Simulation summary

r²SCAN+rVV10//rev-vdW-DF2 run on reaction Ru(PhEt)(chd)* → Ru(chd)* + PhEt* on Ru(0001) precovered with 10.1 H per nm², 1.59 nm² cell, PhEt: ethylbenzene, chd: 1,3-cyclohexadiene (remark: the same calculation in rev-vdW-DF2 missed its lab check on clean surfaces' barriers; the search may have missed a lower arrangement of the layer; the path may rise further; any barrier to entering the layer is left out; only an estimate, as no saddle converged) finished: transition-state energy referenced to the vapor-phase reactant = -0.54 eV
rev-vdW-DF2 run on dissociation of adsorbed MoO₂Br₂ into adsorbed MoO₂Br and Br on C₂H₅-precovered Mo(110) (3.6 C₂H₅ per nm²), slab area 1.12 × 10⁻¹⁴ cm² per cell (remark: this method missed its lab check on clean surfaces' barriers; the barrier may be too high, as the path starts above the reactants' lowest state; the saddle has no imaginary mode on a rigid slab; the layer rearranges into a higher form than its reference, and a lower one may exist) finished: transition-state energy referenced to the vapor-phase reactant = -3.70 eV, coverage-induced shift of the transition-state energy from its clean-surface value, both relative to the gas phase = 1.48 eV